## SrNiAl2 (space group #166), Pb at the Al position, substituted fraction x = 1/16
r²SCAN+SOC results
electronic DOS in a window of about ±0.4 eV centered on the Fermi energy: 0.579 states/eV per atom

## K3H2F (space group #71), Se at the F position, substituted fraction x = 1/5
r²SCAN+rVV10 results
net spin magnetization integrated over the cell: 1 Bohr magnetons
maximum local spin moment: 0.645 Bohr magnetons

## Zr3TiW2Si4 (space group #38)
r²SCAN+rVV10 results
electronic DOS in a window of about ±0.4 eV centered on the Fermi energy: 0.368 states/eV per atom

## Sc3Rh2PdGa3 (space group #157), neutral Sc-on-Rh antisite defect, calculated in a cell of 27 atoms
HSE results
electronic DOS in a window of about ±0.4 eV centered on the Fermi energy: 0.480 states/eV per atom

## hexagonal WC, Cr at the W position, substituted fraction x = 1/18
GGA-PBEsol results
ΔE_sub: 0.7 eV

## LaGe (space group Pnma), Ga substituting for Ge, 25% Ga
HISS+SOC results
electronic DOS in a window of about ±0.4 eV centered on the Fermi energy: 0.640 states/eV per atom

## (110) TaW surface (space group #227), 9.1 Å thick film
HSE results
work function Φ: 4.9 eV

## Sc2Pd2Pb (space group #127), Al at the Pb position, substituted fraction x = 1/6
r²SCAN results
electronic DOS in a window of about ±0.4 eV centered on the Fermi energy: 0.531 states/eV per atom